Simulation summary

At the DFT (PBEsol) level, the band of the Si-N stretch of NH2 bonded to Si (mixed with the motion of the slab's own bonds; 2 modes per cell) at the reacting site before the step N-MoF5* + NH3 → N-MoF4(NH2)* + HF (earlier: MoF6 binds at N-H and loses F as HF; one surface proton had also moved) on β-Si3N4(0001) surface terminated with 6.0 NH2 and 6.0 NH per nm² (1.5 nm² cell) (remark: not checked against measurements; rough, from few k-points) shows a sum of the two in-plane components of the infrared intensity per cell of 90 km/mol.
According to r2SCAN meta-GGA, an In atom (bonded to 5 O; 3.90 Å from the defect) at an O vacancy holding one H (charge +1; as H on metal; the missing O was bonded to 1 In, 2 Ga and 1 Zn; nearest metals Ga at 1.8 Å, Zn at 2.0 Å, Ga at 2.3 Å, In at 2.6 Å and In at 3.3 Å) in amorphous In-Ga-Zn-O (In:Ga:Zn = 2:1:3) (remark: not checked against measurements; a learned potential made the glass; without the cell's charged background, about 0.2 eV higher per unit of positive charge; with the core hole its sign may differ) has an initial-state contribution to the In 1s binding energy shift from the average over In atoms in the defect-free film of 0.27 eV and an In 1s binding energy shift in the initial-state approximation, relative to the same atom without the defect of -0.04 eV.